Within r2SCAN-D4/SMD//B3LYP-D4, Ge-Ge bond cleavage in Ge(GeH$_3$)(OH)$_2$-GeH$_3$ (a cluster model of germanium) by OH⁻ in aqueous solution (1 additional explicit water molecule(s), etchant 1 mol/L, associative pathway) (remark: this method missed its lab check; the change with temperature is unreliable; with so few waters the barrier may be far off; ωB97M-V's barriers for Ge and SiGe are far above those from measured etch rates) is found to have a log10 of the Eyring rate per bond in s⁻¹ (80 °C, 1 mol/L of etchant) of 5.2.

Within r2SCAN-D4/SMD//B3LYP-D4, F⁻-mediated splitting of SiH(GeH$_3$)$_2$-OH (SiGe model cluster) at its Si–O bond under aqueous conditions (associative pathway, 3 additional explicit waters, etchant concentration 1 mol/L) (remark: this method missed its lab check; the change with temperature is unreliable; rough, as its top isn't a saddle) is found to have a log10 of the Eyring rate per bond in s⁻¹ (80 °C, 1 mol/L of etchant) of -1.0.

Within ωB97M-V/C-PCM//B3LYP-D4, the aqueous cleavage of the Y-O bond of Y(OH)2(H2O)-OSi(OH)3 (a cluster model of a silicate of Y) by H2O2 (keeping its O-O bond) (3 further explicit waters, etchant at 1 mol/L, a path on which the metal first binds the new group) (remark: this method missed its lab check; the change with temperature is unreliable; the metal has fewer neighbors than in many solids, so may react far more easily than its film; the metal may hold too few waters; ωB97M-V's barriers on metals are below measured ones; forms with a further bridge, which can be much lower, were left out) is found to have a log10 of the Eyring rate per bond in s⁻¹ (80 °C, 1 mol/L of etchant) of 7.0.

aqueous H$_2$O$_2$ oxidation of Si(OH)F$_2$-CH$_2$SiH$_3$ at its Si-C bond (cluster model of SiC or SiCO) (with 3 extra water molecules treated explicitly, 1 mol L⁻¹ etchant, oxidation via a multistep mechanism) was studied in LC-ωPBE-D3(BJ)/SMD//B3LYP-D4 (remark: this method missed its lab check; the change with temperature is unreliable), where its log10 of the Eyring rate per bond in s⁻¹ (80 °C, 1 mol/L of etchant) equals -12.2.

the aqueous cleavage of the Si-O bond of Si(OH)3-OC2H5 (a cluster model of deposited SiO2) by water (helped by H3PO4) (associative pathway, 3 additional explicit waters, etchant concentration 1 mol/L) was studied in PBE0-D3(BJ)/SMD//B3LYP-D4 (remark: this method missed its lab check; the change with temperature is unreliable), where its log10 of the Eyring rate per bond in s⁻¹ (80 °C, 1 mol/L of etchant) equals 1.1 and its log10 of the Eyring rate per bond in s⁻¹ (160 °C, 1 mol/L of etchant) equals 1.2.

Within LC-ωPBE-D3(BJ)/SMD//B3LYP-D4, the aqueous cleavage of the Si-O bond of Si(C$_6$H$_5$)(OH)$_2$-OSiH$_3$ (a cluster model of a low-k film or a silane's monolayer) by water (helped by H$_3$PO$_4$) (associative pathway, 3 additional explicit waters, etchant concentration 1 mol/L) (remark: this method missed its lab check; the change with temperature is unreliable) is found to have a log10 of the Eyring rate per bond in s⁻¹ (80 °C, 1 mol/L of etchant) of -1.0 and a log10 of the Eyring rate per bond in s⁻¹ (160 °C, 1 mol/L of etchant) of -0.7.

the aqueous cleavage of the Si-C bond of SiF3-CH=CH2 (a cluster model of a low-k film, as made or after a plasma) by HF2⁻ (3 further explicit waters, etchant at 1 mol/L, associative path) was studied in DLPNO-CCSD(T)/CBS//B3LYP-D4 plus ωB97M-V/SMD solvation (remark: this method missed its lab check; the change with temperature is unreliable), where its log10 of the Eyring rate per bond in s⁻¹ (80 °C, 1 mol/L of etchant) equals -2.0.